Within LAK on r²SCAN geometries, a Ga atom (bonded to 4 O; 3.25 Å from the defect) (the highest in coupling of 3 such) at interstitial H (charge -1; as a hydroxyl; nearest metals Ga at 2.4 Å, Zn at 2.4 Å, In at 2.7 Å, Ga at 3.0 Å and Ga at 3.0 Å) in amorphous In-Ga-Zn-O (In:Ga:Zn = 1:3:2) (remark: such values missed their lab check; a learned potential made the glass; metals trap two of the electrons, and in HSE06 such forms are almost never as stable as charge +1; the sign means little, as η is near 1) is found to have a quadrupole coupling C_Q of ⁷¹Ga of 20.8 MHz.

Within LAK on r²SCAN geometries, a Ga atom (bonded to 5 O; to 4 O without the defect; 3.44 Å from the defect) at interstitial H (charge -1; as H on metal; nearest metals Ga at 1.5 Å, Ga at 2.5 Å, Ga at 2.8 Å, Ga at 3.0 Å and Ga at 3.2 Å) in amorphous Ga2O3 (remark: such values missed their lab check; a learned potential made the glass; usually not the lowest form at this charge; includes a lasting rearrangement of the glass) is found to have a quadrupole coupling C_Q of ⁷¹Ga of 17.5 MHz.

A Ga atom (bonded to 5 O; to 4 O without the defect; 3.62 Å from the defect) at an O vacancy holding one H (charge +1; as H on metal; the missing O was bonded to 3 Ga; nearest metals Ga at 1.7 Å, Ga at 1.8 Å, Ga at 2.6 Å, Ga at 3.3 Å and Ga at 3.4 Å) in amorphous Ga-Zn-O with Ga:Zn = 5:1 was studied in LAK on r²SCAN geometries (remark: such values missed their lab check; a learned potential made the glass; includes a lasting rearrangement of the glass), where its quadrupole coupling C_Q of ⁷¹Ga equals -20.9 MHz.

Within r2SCAN, a Ga atom (bonded to 5 O; 3.93 Å from the defect) at an O vacancy holding one H (charge -1; as H on metal; the missing O was bonded to 1 In, 2 Ga and 1 Zn; nearest metals Zn at 2.1 Å, In at 2.2 Å, Ga at 2.2 Å, Ga at 2.8 Å and Zn at 3.1 Å) in amorphous In-Ga-Zn oxide (In:Ga:Zn = 1:4:1) (remark: such values missed their lab check; a learned potential made the glass; it may ionize in a larger cell; metals trap two of the electrons, and in HSE06 such forms are almost never as stable as charge +1) is found to have a quadrupole coupling C_Q of ⁷¹Ga of -14.0 MHz and a field-gradient asymmetry η of 0.79.

Within LAK on r²SCAN geometries, a Ga atom (bonded to 4 O at 1.82 to 1.92 Å) in amorphous Ga-Zn-O with Ga:Zn = 1:1 (undefected host, quenched structure no. 5) (remark: such values missed their lab check; a learned potential made the glass) is found to have a quadrupole coupling C_Q of ⁷¹Ga of 12.7 MHz.

Within LAK on r²SCAN geometries, a Ga atom (bonded to 4 O at 1.84 to 1.90 Å) in amorphous In-Ga oxide (In:Ga = 2:1) (defect-free, quenched sample 6) (remark: such values missed their lab check; a learned potential made the glass) is found to have a quadrupole coupling C_Q of ⁷¹Ga of 22.1 MHz.

A Ga atom (bonded to 5 O at 1.88 to 2.00 Å) in amorphous In-Ga-O with In:Ga = 1:2 (undefected host, quenched structure no. 4) was studied in r²SCAN with semicore states (remark: such values missed their lab check; a learned potential made the glass; the sign means little, as η is near 1), where its quadrupole coupling C_Q of ⁷¹Ga equals -11.4 MHz.

Within LAK on r²SCAN geometries, a Ga atom (bonded to 4 O at 1.81 to 1.88 Å) in amorphous Ga-Zn-O with Ga:Zn = 1:2 (undefected host, quenched structure no. 5) (remark: such values missed their lab check; a learned potential made the glass) is found to have a quadrupole coupling C_Q of ⁷¹Ga of -11.4 MHz.

Within r2SCAN, a Ga atom (bonded to 5 O; to 4 O without the defect; 3.25 Å from the defect) at an O vacancy with one H 4.0 Å away (charge -1; as H on metal; the missing O was bonded to 2 In and 2 Zn; the metals nearest to the vacant site are In at 1.3 Å, In at 1.7 Å, In at 2.8 Å, Zn at 3.8 Å and Ga at 3.8 Å) in amorphous In-Ga-Zn-O (In:Ga:Zn = 3:1:2) (remark: such values missed their lab check; a learned potential made the glass; metals trap two of the electrons, and in HSE06 such forms are almost never as stable as charge +1) is found to have a quadrupole coupling C_Q of ⁷¹Ga of -15.5 MHz and a field-gradient asymmetry η of 0.24.

A Ga atom (bonded to 4 O at 1.84 to 1.90 Å) (the lower in coupling of 2 such) in amorphous In-Ga-Zn-O (In:Ga:Zn = 2:3:1) (undefected host, quenched structure no. 6) was studied in LAK on r²SCAN geometries (remark: such values missed their lab check; a learned potential made the glass), where its quadrupole coupling C_Q of ⁷¹Ga equals 8.8 MHz.

A Ga atom (bonded to 5 O; to 4 O without the defect; 3.44 Å from the defect) at an O vacancy (charge +2; the missing O was bonded to 2 In and 2 Zn; nearest metals Zn at 1.8 Å, Zn at 2.0 Å, In at 2.4 Å, In at 2.4 Å and Ga at 3.1 Å) in amorphous In-Ga-Zn-O (In:Ga:Zn = 5:1:3) was studied in LAK on r²SCAN geometries (remark: such values missed their lab check; a learned potential made the glass; includes a lasting rearrangement of the glass), where its quadrupole coupling C_Q of ⁷¹Ga equals 12.8 MHz.

Within HSE06 on r²SCAN geometries, a Ga atom (bonded to 4 O; 2.38 Å from the defect) at interstitial H (charge +1; as a hydroxyl; nearest metals Ga at 2.4 Å, Ga at 2.8 Å, Ga at 2.8 Å, Zn at 2.8 Å and Ga at 2.9 Å) in amorphous In-Ga-Zn-O (In:Ga:Zn = 1:2:1) (remark: such values missed their lab check; a learned potential made the glass; includes a lasting rearrangement of the glass) is found to have a quadrupole coupling C_Q of ⁷¹Ga of -19.3 MHz.

Within LAK on r²SCAN geometries, a Ga atom (bonded to 4 O; 2.55 Å from the defect) at interstitial H (charge +1; as a hydroxyl; nearest metals Ga at 2.3 Å, Ga at 2.5 Å, Ga at 2.6 Å, Ga at 2.7 Å and Ga at 2.9 Å) in amorphous In-Ga-O with In:Ga = 1:5 (remark: such values missed their lab check; a learned potential made the glass) is found to have a quadrupole coupling C_Q of ⁷¹Ga of 8.2 MHz.

A Ga atom (bonded to 5 O at 1.87 to 2.11 Å) in amorphous In-Ga-Zn-O (In:Ga:Zn = 3:2:1) (undefected host, quenched structure no. 7) was studied in LAK on r²SCAN geometries (remark: such values missed their lab check; a learned potential made the glass), where its quadrupole coupling C_Q of ⁷¹Ga equals -10.9 MHz.

A Ga atom (bonded to 5 O; to 6 O without the defect; 2.23 Å from the defect) at an O vacancy (charge +2; the missing O was bonded to 2 In and 2 Ga; nearest metals Ga at 2.2 Å, Ga at 2.3 Å, In at 2.3 Å, In at 2.4 Å and Ga at 3.6 Å) in amorphous In-Ga-O with In:Ga = 3:1 was studied in r2SCAN (remark: such values missed their lab check; a learned potential made the glass), where its quadrupole coupling C_Q of ⁷¹Ga equals 18.9 MHz and its field-gradient asymmetry η equals 0.23.

Within HSE06 on r²SCAN geometries, a Ga atom (bonded to 4 O; 3.82 Å from the defect) at an O vacancy holding one H (charge +1; as H on metal; the missing O was bonded to 1 In, 1 Ga and 2 Zn; nearest metals Ga at 1.8 Å, Zn at 2.2 Å, In at 2.5 Å, Zn at 2.9 Å and Ga at 3.2 Å) in amorphous In-Ga-Zn-O (In:Ga:Zn = 1:1:2) (remark: such values missed their lab check; a learned potential made the glass) is found to have a quadrupole coupling C_Q of ⁷¹Ga of -11.8 MHz.

A Ga atom (bonded to 4 O; 2.88 Å from the defect) at an O vacancy with one H 3.3 Å away (charge -1; as H on metal; the missing O was bonded to 1 In and 2 Ga; the metals nearest to the vacant site are In at 1.5 Å, Ga at 1.7 Å, Ga at 2.7 Å, Ga at 3.5 Å and In at 3.7 Å) in amorphous In-Ga oxide (In:Ga = 1:1) was studied in LAK on r²SCAN geometries (remark: such values missed their lab check; a learned potential made the glass; metals trap two of the electrons, and in HSE06 such forms are almost never as stable as charge +1), where its quadrupole coupling C_Q of ⁷¹Ga equals 31.2 MHz.

Within r²SCAN with semicore states, a Ga atom (bonded to 4 O at 1.79 to 1.92 Å) in amorphous In-Ga-Zn-O (In:Ga:Zn = 5:1:6) (undefected host, quenched structure no. 6) (remark: such values missed their lab check; a learned potential made the glass) is found to have a quadrupole coupling C_Q of ⁷¹Ga of 20.5 MHz.

Within LAK on r²SCAN geometries, a Ga atom (bonded to 4 O; 3.60 Å from the defect) at an O vacancy (charge 0; the missing O was bonded to 2 Ga and 1 Zn; nearest metals Ga at 1.6 Å, Ga at 1.8 Å, Zn at 2.5 Å, Zn at 3.0 Å and Zn at 3.4 Å) in amorphous Ga-Zn-O with Ga:Zn = 1:5 (remark: such values missed their lab check; a learned potential made the glass) is found to have a quadrupole coupling C_Q of ⁷¹Ga of -15.4 MHz.

Within HSE06 on r²SCAN geometries, a Ga atom (with a share of the trapped electrons; neighbours O at 1.88, 1.89 and 1.93 Å; nearest metal Ga at 2.56 Å; 1.65 Å from the defect) at an O vacancy (charge 0; the missing O was bonded to 2 Ga and 1 Zn; nearest metals Ga at 1.4 Å, Ga at 1.6 Å, Zn at 2.4 Å, Ga at 3.1 Å and Ga at 3.3 Å) in amorphous Ga-Zn oxide (Ga:Zn = 2:1) (remark: such values missed their lab check; a learned potential made the glass) is found to have a quadrupole coupling C_Q of ⁷¹Ga of 14.0 MHz and a field-gradient asymmetry η of 0.55.

Within LAK on r²SCAN geometries, a Ga atom (bonded to 4 O; to 5 O without the defect; 2.09 Å from the defect) at an O vacancy (charge +2; the missing O was bonded to 1 In and 2 Ga; nearest metals Ga at 2.1 Å, Ga at 2.2 Å, In at 2.8 Å, In at 3.4 Å and In at 3.5 Å) in amorphous In-Ga-Zn-O (In:Ga:Zn = 3:1:1) (remark: such values missed their lab check; a learned potential made the glass) is found to have a quadrupole coupling C_Q of ⁷¹Ga of -22.6 MHz.

Within HSE06 on r²SCAN geometries, a Ga atom (bonded to 4 O; 3.89 Å from the defect) at an O vacancy holding one H (charge -1; as H on metal; the missing O was bonded to 2 In and 1 Zn; nearest metals In at 1.8 Å, In at 1.9 Å, Zn at 2.2 Å, Ga at 3.3 Å and Zn at 3.5 Å) in amorphous InGaZnO4 (cooled at 3 K/ps) (remark: such values missed their lab check; a learned potential made the glass; it may ionize in a larger cell; metals trap two of the electrons, and in HSE06 such forms are almost never as stable as charge +1) is found to have a quadrupole coupling C_Q of ⁷¹Ga of -9.4 MHz.

A Ga atom (bonded to 4 O; 3.53 Å from the defect) at an O vacancy holding two H (charge +2; as one H on metal and a hydroxyl; the missing O was bonded to 3 In and 1 Zn; nearest metals Zn at 1.9 Å, In at 2.1 Å, In at 2.2 Å, Ga at 3.7 Å and In at 3.8 Å) in amorphous In-Ga-Zn oxide (In:Ga:Zn = 2:1:2) was studied in HSE06 on r²SCAN geometries (remark: such values missed their lab check; a learned potential made the glass; the sign means little, as η is near 1), where its quadrupole coupling C_Q of ⁷¹Ga equals -16.5 MHz.

Within LAK on r²SCAN geometries, a Ga atom (bonded to 4 O at 1.84 to 1.89 Å) in amorphous In-Ga-Zn-O (In:Ga:Zn = 2:1:3) (undefected host, quenched structure no. 4) (remark: such values missed their lab check; a learned potential made the glass) is found to have a quadrupole coupling C_Q of ⁷¹Ga of -16.6 MHz.